Simulation summary

Within LMBJ, trigonal CaZn5O6 (#157) is found to have an electron effective mass m* of 0.39 mₑ.

Within BLYP, hexagonal KLiSe (#187) is found to have an electron effective mass m* of 0.30 mₑ.

tetragonal Hg2GeTe4 (#121) was studied in HLE17, where its electron effective mass m* equals 0.13 mₑ.

tetragonal ordered ZnSe0.5Te0.5 (#122) was studied in vdW-DF-cx, where its electron effective mass m* equals 0.08 mₑ.

Within PBEsol, tetragonal PbSnZn2Te4 (#82) is found to have an electron effective mass m* of 0.44 mₑ.

trigonal ordered MgPb2Se2.5Te0.5 (#156) was studied in r²SCAN+SOC, where its electron effective mass m* equals 0.46 mₑ.

Within rVV10, monoclinic Bi3SbSSeTe4 (#8) is found to have an electron effective mass m* of 0.15 mₑ.

Within AM05, rhombohedral silver iodate (AgIO3) (#160) is found to have an electron effective mass m* of 0.57 mₑ.